Relaxed structures from a DFT study of interstitial O at the perfect basal screw dislocation in AlN (P63mc)

They can include metastable forms and reference structures, such as a clean host or a free molecule. Learned potentials proposed many of the starting structures, and made any amorphous part.

The defect in the perfect supercell (Al288N288O, charge +2, net moment 2 μB), relaxed in r2SCAN:
577
Lattice="16.144 -14.9349 0 16.144 14.9349 0 0 0 12.4276" pbc="T T T"
N 14.359 -10.569 0.001
N 19.773 -10.504 0.014
Al 17.947 -9.975 0.019
N 17.936 -8.084 0.002
N 23.312 -8.07 0.003
Al 14.349 -7.467 -0.001
Al 19.732 -7.472 0.005
N 8.978 -5.585 -0.001
N 14.354 -5.576 -0.001
N 19.728 -5.578 0.003
N 25.105 -5.583 -0.001
Al 12.56 -4.987 0
Al 17.938 -4.978 0.003
Al 23.314 -4.985 0
N 12.56 -3.09 0
N 17.936 -3.084 0.001
N 23.313 -3.089 -0.001
Al 8.979 -2.509 0
Al 14.353 -2.496 0.001
Al 19.729 -2.493 0
N 8.971 -0.607 0.001
N 14.352 -0.597 0
Al 7.185 -0.022 0.004
Al 12.56 -0.011 0.001
Al 17.937 -0.005 0
N 7.178 1.882 0.006
N 12.557 1.889 0.001
Al 8.981 2.473 0.002
Al 14.351 2.48 0
N 8.966 4.372 0.003
Al 7.18 4.969 0.005
Al 12.552 4.96 0
N 12.549 6.862 -0.001
Al 14.34 7.441 -0.001
Al 8.964 7.453 0.001
Al 17.941 9.937 0
Al 14.33 12.401 0.001
Al 3.847 2.594 0.056
N 18.168 -12.766 0.391
N 27.805 -0.613 1.545
Al 26.003 -0.019 1.549
N 26.011 1.881 1.549
Al 27.797 2.471 1.549
N 17.041 4.385 1.55
N 20.632 6.871 1.548
N 17.04 9.372 1.544
N 15.227 11.819 1.549
N 15.262 -13.052 1.553
N 11.666 -10.567 1.55
N 17.027 -10.504 1.597
Al 15.223 -9.935 1.561
Al 20.653 -9.927 1.589
N 9.874 -8.075 1.552
N 15.243 -8.055 1.555
N 20.629 -8.049 1.567
Al 11.665 -7.48 1.553
Al 17.041 -7.471 1.558
Al 22.427 -7.466 1.559
N 6.288 -5.588 1.552
N 11.667 -5.583 1.553
N 17.043 -5.578 1.555
N 22.419 -5.574 1.554
Al 9.874 -4.995 1.553
Al 15.249 -4.983 1.555
Al 20.626 -4.982 1.555
Al 25.999 -4.996 1.553
N 4.497 -3.111 1.562
N 9.871 -3.096 1.554
N 15.249 -3.087 1.554
N 20.624 -3.086 1.553
N 26.002 -3.096 1.551
Al 6.298 -2.517 1.558
Al 11.665 -2.501 1.554
Al 17.041 -2.492 1.554
Al 22.417 -2.498 1.553
Al 27.79 -2.514 1.551
N 0.881 -0.659 1.559
N 6.282 -0.615 1.556
N 11.663 -0.602 1.554
N 17.041 -0.594 1.553
N 22.42 -0.599 1.551
Al 4.499 -0.03 1.564
Al 9.872 -0.018 1.556
Al 15.248 -0.007 1.553
Al 20.626 -0.007 1.552
Al 31.389 -0.024 1.554
N 4.546 1.873 1.601
N 9.867 1.883 1.557
N 15.247 1.894 1.552
N 20.628 1.893 1.551
Al 6.339 2.475 1.588
Al 11.663 2.474 1.555
Al 17.041 2.481 1.552
Al 22.421 2.477 1.551
N 6.285 4.372 1.564
N 11.656 4.374 1.554
N 22.425 4.378 1.551
Al 9.865 4.962 1.556
Al 15.246 4.965 1.552
Al 20.631 4.965 1.55
Al 26.012 4.962 1.551
N 9.858 6.862 1.555
N 15.247 6.871 1.551
Al 11.651 7.447 1.553
Al 22.432 7.445 1.552
Al 17.04 7.452 1.55
N 11.65 9.349 1.552
Al 15.228 9.916 1.553
Al 20.644 9.921 1.562
Al 17.007 12.367 1.599
Al 16.958 -12.342 1.794
Al 14.322 -12.462 3.117
N 14.35 -10.567 3.108
N 19.731 -10.56 3.115
Al 12.551 -9.968 3.108
Al 17.952 -9.926 3.145
N 12.562 -8.073 3.107
N 23.314 -8.071 3.112
N 17.942 -8.049 3.12
Al 8.977 -7.485 3.106
Al 14.348 -7.467 3.113
Al 19.735 -7.455 3.12
N 8.978 -5.586 3.106
N 14.354 -5.575 3.11
N 19.73 -5.567 3.112
N 25.105 -5.584 3.106
Al 7.187 -5.002 3.108
Al 12.56 -4.987 3.108
Al 17.936 -4.98 3.11
Al 23.313 -4.987 3.109
N 7.184 -3.1 3.109
N 12.56 -3.09 3.107
N 17.935 -3.084 3.108
N 23.312 -3.09 3.107
N 28.691 -3.1 3.103
Al 3.596 -2.52 3.111
Al 8.981 -2.51 3.109
Al 14.353 -2.496 3.108
Al 19.729 -2.494 3.107
Al 25.104 -2.505 3.104
N 3.585 -0.612 3.104
N 8.975 -0.61 3.11
N 14.352 -0.598 3.107
N 19.73 -0.596 3.105
N 25.11 -0.606 3.101
N 30.491 -0.612 3.094
Al 1.797 -0.033 3.111
Al 7.187 -0.026 3.115
Al 12.56 -0.012 3.108
Al 17.937 -0.006 3.106
Al 23.315 -0.013 3.104
Al 28.689 -0.026 3.102
N 7.198 1.874 3.131
N 12.557 1.888 3.109
N 17.938 1.895 3.105
N 23.319 1.887 3.103
N 28.694 1.875 3.102
Al 3.606 2.478 3.136
Al 8.988 2.472 3.119
Al 14.351 2.477 3.106
Al 19.731 2.48 3.104
Al 25.11 2.473 3.102
N 8.97 4.371 3.112
N 14.348 4.379 3.104
N 19.733 4.383 3.103
N 25.118 4.372 3.103
Al 7.184 4.968 3.119
Al 12.553 4.96 3.107
Al 17.938 4.965 3.104
Al 23.323 4.961 3.105
N 12.55 6.861 3.106
N 17.938 6.871 3.101
N 23.326 6.862 3.105
Al 14.342 7.442 3.107
Al 19.737 7.443 3.106
Al 8.965 7.453 3.109
N 14.341 9.344 3.105
N 19.736 9.346 3.107
Al 12.544 9.931 3.105
Al 17.944 9.918 3.113
N 17.945 11.821 3.111
Al 14.332 12.417 3.106
N 17.946 -13.064 3.172
N 15.246 -13.058 4.655
Al 17.036 -12.461 4.705
N 11.662 -10.567 4.658
N 17.041 -10.565 4.674
Al 15.244 -9.964 4.664
Al 20.634 -9.967 4.675
N 9.872 -8.075 4.659
N 15.25 -8.071 4.662
N 20.625 -8.072 4.668
Al 11.663 -7.48 4.661
Al 17.038 -7.463 4.671
Al 22.42 -7.477 4.666
N 6.285 -5.586 4.659
N 11.667 -5.583 4.661
N 17.041 -5.572 4.666
N 22.416 -5.58 4.662
Al 9.874 -4.995 4.661
Al 15.248 -4.98 4.664
Al 20.626 -4.979 4.665
Al 25.999 -4.997 4.659
N 4.49 -3.1 4.659
N 9.872 -3.096 4.662
N 15.248 -3.085 4.662
N 20.624 -3.084 4.662
N 26 -3.097 4.657
Al 6.288 -2.515 4.662
Al 11.666 -2.502 4.662
Al 17.041 -2.493 4.662
Al 22.416 -2.498 4.66
Al 27.789 -2.514 4.656
N 0.89 -0.623 4.651
N 6.279 -0.613 4.664
N 11.663 -0.604 4.662
N 17.042 -0.595 4.66
N 22.42 -0.599 4.657
N 27.797 -0.613 4.651
Al 4.492 -0.026 4.666
Al 9.873 -0.019 4.664
Al 15.249 -0.008 4.661
Al 20.626 -0.008 4.658
Al 26 -0.019 4.655
Al 31.383 -0.028 4.651
N 4.492 1.874 4.677
N 9.873 1.881 4.669
N 15.248 1.892 4.66
N 20.628 1.892 4.657
N 26.006 1.881 4.656
Al 6.29 2.47 4.674
Al 11.665 2.473 4.664
Al 17.041 2.479 4.659
Al 22.421 2.475 4.657
Al 27.791 2.471 4.656
N 6.277 4.368 4.667
N 11.658 4.373 4.661
N 17.041 4.381 4.657
N 22.426 4.375 4.657
Al 9.866 4.962 4.665
Al 15.245 4.96 4.659
Al 20.632 4.961 4.658
Al 26.01 4.962 4.658
N 9.859 6.86 4.662
N 15.244 6.862 4.658
N 20.634 6.863 4.658
Al 11.652 7.447 4.659
Al 17.038 7.441 4.657
Al 22.43 7.447 4.659
N 11.649 9.347 4.657
N 17.035 9.344 4.655
Al 15.239 9.926 4.655
Al 20.638 9.93 4.659
N 15.243 11.831 4.651
Al 17.035 12.409 4.658
N 17.944 -13.074 6.217
Al 14.332 -12.463 6.2
N 14.351 -10.568 6.214
N 19.728 -10.571 6.224
Al 12.553 -9.97 6.212
Al 17.941 -9.961 6.225
N 12.562 -8.075 6.214
N 17.936 -8.071 6.222
N 23.312 -8.075 6.218
Al 8.976 -7.485 6.212
Al 14.351 -7.476 6.215
Al 19.731 -7.472 6.22
N 8.977 -5.586 6.213
N 14.355 -5.581 6.216
N 19.729 -5.578 6.217
N 25.103 -5.586 6.212
Al 7.186 -5.001 6.212
Al 12.561 -4.989 6.215
Al 17.937 -4.98 6.218
Al 23.311 -4.99 6.215
N 7.181 -3.099 6.214
N 12.561 -3.092 6.215
N 17.936 -3.084 6.216
N 23.311 -3.092 6.213
N 28.692 -3.103 6.207
Al 3.593 -2.521 6.209
Al 8.978 -2.509 6.214
Al 14.353 -2.496 6.215
Al 19.729 -2.492 6.215
Al 25.101 -2.507 6.21
N 3.584 -0.617 6.219
N 8.97 -0.609 6.217
N 14.353 -0.598 6.215
N 19.731 -0.595 6.213
N 25.107 -0.607 6.208
N 30.485 -0.619 6.199
Al 1.794 -0.038 6.197
Al 7.181 -0.023 6.218
Al 12.56 -0.013 6.216
Al 17.937 -0.006 6.214
Al 23.313 -0.013 6.211
Al 28.686 -0.025 6.202
N 7.176 1.876 6.224
N 12.559 1.886 6.217
N 17.938 1.894 6.213
N 23.316 1.886 6.21
N 28.693 1.875 6.206
Al 3.595 2.467 6.225
Al 8.974 2.47 6.219
Al 14.352 2.476 6.214
Al 19.732 2.477 6.212
Al 25.105 2.473 6.208
N 8.965 4.37 6.217
N 14.348 4.376 6.213
N 19.734 4.378 6.211
N 25.116 4.372 6.211
Al 7.176 4.963 6.22
Al 12.554 4.96 6.214
Al 17.94 4.96 6.211
Al 23.322 4.961 6.211
N 12.55 6.861 6.212
N 17.94 6.863 6.209
N 23.326 6.862 6.212
Al 14.342 7.442 6.208
Al 19.736 7.443 6.21
Al 8.962 7.451 6.215
N 14.341 9.345 6.206
N 19.734 9.348 6.21
Al 12.544 9.93 6.208
Al 17.94 9.922 6.202
N 17.941 11.827 6.202
Al 14.336 12.412 6.2
Al 17.025 -12.463 7.717
Al 31.373 -0.031 7.741
Al 17.029 12.394 7.736
N 15.238 -13.065 7.753
N 11.663 -10.567 7.765
N 17.039 -10.573 7.777
Al 15.243 -9.966 7.765
Al 20.63 -9.969 7.771
N 9.873 -8.075 7.766
N 15.25 -8.075 7.77
N 20.622 -8.075 7.774
Al 11.664 -7.481 7.766
Al 17.039 -7.471 7.772
Al 22.418 -7.479 7.77
N 6.286 -5.586 7.765
N 11.667 -5.584 7.768
N 17.042 -5.579 7.772
N 22.415 -5.582 7.769
Al 9.874 -4.996 7.767
Al 15.249 -4.983 7.769
Al 20.625 -4.982 7.769
Al 25.997 -4.998 7.764
N 4.49 -3.101 7.763
N 9.872 -3.096 7.767
N 15.249 -3.087 7.769
N 20.624 -3.086 7.768
N 25.998 -3.098 7.763
Al 6.29 -2.516 7.765
Al 11.666 -2.503 7.768
Al 17.041 -2.492 7.769
Al 22.416 -2.498 7.766
Al 27.785 -2.517 7.755
N 0.88 -0.635 7.756
N 6.275 -0.614 7.773
N 11.662 -0.604 7.769
N 17.042 -0.594 7.768
N 22.42 -0.6 7.765
N 27.795 -0.616 7.755
Al 4.492 -0.028 7.766
Al 9.872 -0.018 7.769
Al 15.249 -0.007 7.768
Al 20.626 -0.008 7.767
Al 25.997 -0.02 7.76
N 4.482 1.871 7.785
N 9.868 1.881 7.771
N 15.248 1.893 7.768
N 20.628 1.893 7.767
N 26.001 1.879 7.76
Al 6.284 2.47 7.772
Al 11.662 2.473 7.768
Al 17.042 2.48 7.767
Al 22.421 2.475 7.765
Al 27.782 2.471 7.752
N 6.273 4.367 7.774
N 11.656 4.373 7.767
N 17.041 4.383 7.766
N 22.426 4.375 7.765
Al 9.864 4.961 7.769
Al 15.245 4.96 7.765
Al 20.633 4.961 7.764
Al 26.009 4.962 7.764
N 9.858 6.86 7.768
N 15.243 6.863 7.763
N 20.634 6.863 7.763
Al 11.65 7.445 7.764
Al 17.037 7.439 7.758
Al 22.43 7.446 7.764
N 11.648 9.346 7.761
N 17.035 9.344 7.754
Al 15.237 9.919 7.755
Al 20.64 9.928 7.758
N 15.239 11.824 7.755
Al 1.813 -0.043 9.237
N 17.926 -13.096 9.259
Al 14.292 -12.463 9.273
N 14.353 -10.573 9.322
N 19.726 -10.569 9.333
Al 12.551 -9.969 9.318
Al 17.945 -9.958 9.32
N 12.563 -8.075 9.321
N 17.935 -8.075 9.329
N 23.313 -8.073 9.324
Al 8.977 -7.486 9.319
Al 14.352 -7.475 9.32
Al 19.73 -7.466 9.321
N 8.978 -5.586 9.32
N 14.355 -5.581 9.323
N 19.727 -5.575 9.322
N 25.104 -5.584 9.319
Al 7.187 -5.002 9.318
Al 12.561 -4.989 9.321
Al 17.936 -4.979 9.323
Al 23.312 -4.988 9.32
N 7.183 -3.099 9.318
N 12.561 -3.091 9.322
N 17.936 -3.084 9.322
N 23.312 -3.09 9.319
N 28.683 -3.105 9.311
Al 3.602 -2.535 9.312
Al 8.98 -2.509 9.32
Al 14.353 -2.496 9.321
Al 19.729 -2.494 9.322
Al 25.103 -2.506 9.317
N 3.57 -0.621 9.339
N 8.971 -0.609 9.323
N 14.352 -0.597 9.321
N 19.731 -0.596 9.32
N 25.111 -0.606 9.317
N 30.486 -0.632 9.297
Al 7.184 -0.024 9.321
Al 12.56 -0.012 9.322
Al 17.938 -0.005 9.321
Al 23.314 -0.013 9.319
Al 28.673 -0.03 9.303
N 7.179 1.875 9.321
N 12.557 1.888 9.322
N 17.938 1.896 9.321
N 23.319 1.887 9.319
N 28.675 1.868 9.305
Al 3.591 2.476 9.326
Al 8.978 2.471 9.321
Al 14.351 2.479 9.321
Al 19.731 2.481 9.32
Al 25.109 2.472 9.317
N 8.966 4.37 9.323
N 14.348 4.381 9.321
N 19.733 4.385 9.319
N 25.118 4.371 9.319
Al 7.179 4.966 9.321
Al 12.552 4.96 9.32
Al 17.938 4.968 9.319
Al 23.323 4.961 9.318
N 12.548 6.861 9.319
N 17.937 6.877 9.319
N 23.327 6.861 9.318
Al 14.34 7.44 9.312
Al 19.739 7.441 9.315
Al 8.963 7.452 9.321
N 14.337 9.344 9.309
N 19.739 9.345 9.313
Al 12.537 9.927 9.313
Al 17.949 9.902 9.291
N 17.945 11.817 9.287
Al 14.32 12.397 9.293
Al 16.898 -12.439 10.639
N 15.188 -13.094 10.825
O 0.839 -0.773 10.774
Al 31.301 -0.041 10.844
Al 17.001 12.239 10.806
N 11.666 -10.57 10.872
N 17.043 -10.606 10.885
Al 15.235 -9.958 10.877
Al 20.647 -9.935 10.863
N 9.874 -8.076 10.873
N 15.254 -8.075 10.876
N 20.628 -8.055 10.873
Al 11.664 -7.48 10.873
Al 17.043 -7.467 10.881
Al 22.425 -7.469 10.876
N 6.289 -5.589 10.873
N 11.667 -5.583 10.874
N 17.042 -5.578 10.878
N 22.418 -5.576 10.875
Al 9.874 -4.995 10.873
Al 15.249 -4.981 10.875
Al 20.624 -4.984 10.876
Al 25.998 -4.997 10.872
N 4.499 -3.114 10.859
N 9.871 -3.095 10.874
N 15.249 -3.086 10.875
N 20.624 -3.087 10.875
N 26.001 -3.096 10.871
Al 6.298 -2.515 10.869
Al 11.666 -2.501 10.874
Al 17.041 -2.491 10.875
Al 22.416 -2.498 10.873
Al 27.788 -2.516 10.868
N 6.275 -0.609 10.876
N 11.662 -0.602 10.875
N 17.041 -0.594 10.874
N 22.42 -0.599 10.872
N 27.806 -0.613 10.868
Al 4.494 -0.023 10.881
Al 9.872 -0.017 10.875
Al 15.248 -0.006 10.875
Al 20.626 -0.007 10.873
Al 26.002 -0.019 10.87
N 4.483 1.883 10.894
N 9.866 1.882 10.876
N 15.248 1.894 10.874
N 20.628 1.894 10.873
N 26.01 1.88 10.872
Al 6.31 2.473 10.867
Al 11.662 2.474 10.875
Al 17.041 2.482 10.873
Al 22.421 2.477 10.872
Al 27.795 2.468 10.87
N 6.278 4.369 10.878
N 11.656 4.374 10.874
N 17.041 4.386 10.873
N 22.425 4.378 10.872
Al 9.864 4.962 10.875
Al 15.246 4.967 10.872
Al 20.632 4.966 10.873
Al 26.012 4.961 10.872
N 9.857 6.861 10.875
N 15.247 6.876 10.871
N 20.633 6.872 10.874
Al 11.65 7.446 10.873
Al 22.433 7.445 10.872
Al 17.039 7.456 10.871
N 11.649 9.348 10.871
N 17.038 9.389 10.869
Al 15.213 9.903 10.866
Al 20.645 9.918 10.862
N 15.213 11.818 10.859
N 1.525 1.354 11.972
Al 14.343 -12.458 12.425
Al 12.553 -9.97 12.425
N 12.564 -8.075 12.426
Al 8.977 -7.485 12.426
Al 7.187 -5.002 12.426
N 7.18 -3.098 12.426
N 28.69 -3.1 12.422
Al 3.652 -2.565 12.425
Al 25.104 -2.505 12.425
N 3.603 -0.657 12.422
N 19.73 -0.595 12.426
N 25.112 -0.605 12.424
N 30.514 -0.621 12.416
Al 1.778 -0.481 12.397
Al 23.315 -0.013 12.425
Al 28.688 -0.026 12.424
N 17.938 1.896 12.426
N 23.319 1.888 12.425
N 28.709 1.873 12.424
Al 19.731 2.481 12.426
Al 25.11 2.472 12.425
N 14.349 4.383 12.426
N 19.732 4.385 12.425
N 25.119 4.371 12.425
Al 17.938 4.97 12.425
Al 23.324 4.961 12.425
N 17.938 6.881 12.422
N 23.328 6.861 12.426
Al 19.735 7.453 12.425
N 14.337 9.345 12.425
N 19.73 9.373 12.425
Al 12.538 9.93 12.425
N 17.929 11.928 12.406
